First-principles data

With r2SCAN+U, we obtain for LiNiO2 (space group I41/a) a volume of 8.4 Å³/atom.